Computed values

TaN, (10$\bar{1}$0)-oriented slab, with a thickness of about 7 Å by DFT (LDA) -> N(E) within ~0.2 eV of E$_{F}$ 0.378 states/eV per atom
triclinic Cu$_{2}$Al$_{5}$(010) surface (P$\bar{1}$), d$_{slab}$ = 17.0 Å by DFT-PBE -> N(E) within ~0.2 eV of E$_{F}$ 0.407 states/eV per atom
Co2Ag2Al3 (Cm) by DFT-PBE -> N(E) within ~0.2 eV of E$_{F}$ 0.499 states/eV per atom
MnP-type PdSi(010) surface, d$_{slab}$ = 3.4 Å by DFT-r2SCAN -> N(E) within ~0.2 eV of E$_{F}$ 0.427 states/eV per atom
trigonal NbMo$_{2}$ (P$\bar{3}$m1) by DFT-PBE -> N(E) within ~0.2 eV of E$_{F}$ 0.557 states/eV per atom
tetragonal HfTiCu$_{2}$Ge$_{2}$(100) surface (I4mm), d$_{slab}$ = 5.5 Å by DFT-PBEsol -> N(E) within ~0.2 eV of E$_{F}$ 0.857 states/eV per atom
rhombohedral IrNi$_{3}$(11$\bar{2}$0) surface (R$\bar{3}$m), d$_{slab}$ = 7.8 Å by DFT-PBE -> N(E) within ~0.2 eV of E$_{F}$ 1.758 states/eV per atom, spin polarization near the Fermi level -46.53 %, largest local spin magnetic moment μ$_{spin}$ 0.806 μ_B
ZrC, (001) film, about 9 Å thick by revPBE -> N(E) within ~0.2 eV of E$_{F}$ 0.158 states/eV per atom
trigonal Si$_{3}$CGe$_{2}$ (P3m1) by DFT-PBE -> N(E) within ~0.2 eV of E$_{F}$ 0.131 states/eV per atom
monoclinic Ti$_{3}$GaAl$_{2}$(001) surface (P2/m), d$_{slab}$ = 20.8 Å by DFT-PBE -> N(E) within ~0.2 eV of E$_{F}$ 1.022 states/eV per atom
monoclinic FePtPd$_{2}$Ni$_{2}$(100) surface (C2), d$_{slab}$ = 8.7 Å by DFT-PBEsol -> N(E) within ~0.2 eV of E$_{F}$ 1.145 states/eV per atom, spin polarization near the Fermi level -60.87 %, largest local spin magnetic moment μ$_{spin}$ 3.129 μ_B
C49 TiSi$_{2}$(001) surface (Cmcm), d$_{slab}$ = 7.1 Å by DFT-PBEsol -> N(E) within ~0.2 eV of E$_{F}$ 0.455 states/eV per atom
Ni$_{2}$MnGa, (100)-oriented slab, ~8 Å thick ({110} of the parent tetragonal lattice), outermost Mn replaced by Re by DFT-PBE -> N(E) within ~0.2 eV of E$_{F}$ 1.002 states/eV per atom, spin polarization near the Fermi level 12.04 %, largest local spin magnetic moment μ$_{spin}$ 3.207 μ_B
WP (I41md), (100) surface, 8.0 Å film by DFT-PBEsol -> N(E) within ~0.2 eV of E$_{F}$ 0.505 states/eV per atom
FeB-type ZrGe(100) surface, d$_{slab}$ = 7.0 Å by DFT-PBE -> N(E) within ~0.2 eV of E$_{F}$ 0.519 states/eV per atom
RhPt (P4/mmm), (101) surface, 11.3 Å film by DFT-PBE -> N(E) within ~0.2 eV of E$_{F}$ 1.917 states/eV per atom
Al2Cu, (001) film, about 13 Å thick ({111} on the underlying cubic axes), with Ni for the outermost Cu by DFT-PBEsol -> N(E) within ~0.2 eV of E$_{F}$ 0.431 states/eV per atom
orthorhombic Y$_{2}$AlSi$_{2}$ (Immm) by DFT-PBE -> N(E) within ~0.2 eV of E$_{F}$ 0.475 states/eV per atom
Fe3Co (Cmmm), (010) surface, 4.0 Å film by DFT (LDA) -> N(E) within ~0.2 eV of E$_{F}$ 1.140 states/eV per atom, spin polarization near the Fermi level -47.81 %, largest local spin magnetic moment μ$_{spin}$ 2.613 μ_B
cubic VFe (Pm$\bar{3}$m) by DFT-PBEsol -> N(E) within ~0.2 eV of E$_{F}$ 1.323 states/eV per atom, average band velocity magnitude at E$_{F}$ 2.797 10⁵ m/s, spin polarization near the Fermi level 60.94 %, largest local spin magnetic moment μ$_{spin}$ 0.981 μ_B [experimental value: ordered moment = 0.9 μB (for Fe, ordered alloy, sublattice average, slight atomic disorder, neutron diffraction)]
LaPtGe (I41md), (110) surface, 4.5 Å film by r²SCAN+SOC -> N(E) within ~0.2 eV of E$_{F}$ 0.484 states/eV per atom
orthorhombic Co$_{2}$NiSi$_{6}$(100) surface (Immm), d$_{slab}$ = 7.6 Å by DFT (LDA) -> N(E) within ~0.2 eV of E$_{F}$ 0.554 states/eV per atom
Li, (110) film, about 10 Å thick, with Pb for the outermost Li by RPBE -> N(E) within ~0.2 eV of E$_{F}$ 0.459 states/eV per atom
Ag3Au, (111) film, about 7 Å thick, with Mg for the outermost Ag by DFT-PBE -> N(E) within ~0.2 eV of E$_{F}$ 0.397 states/eV per atom